DFT results

- SiH₃Br/Mo(110): RPBE//rev-vdW-DF2 (remark: the same calculation in rev-vdW-DF2 missed its lab check on binding energies; some starts fell apart, so it may be short-lived) harmonic Gibbs free energy of adsorption at 10 Pa and 200 °C -0.65 eV, harmonic Gibbs free energy of adsorption at 10 Pa and 300 °C -0.40 eV, harmonic Gibbs free energy of adsorption at 10 Pa and 400 °C -0.15 eV
- CH2CCH2 adsorbed on Ru(0001): rev-vdW-DF2 (remark: this method missed its lab check on binding energies) harmonic Gibbs free energy of adsorption at 10 Pa and 200 °C -1.30 eV, harmonic Gibbs free energy of adsorption at 10 Pa and 300 °C -1.03 eV, harmonic Gibbs free energy of adsorption at 10 Pa and 400 °C -0.77 eV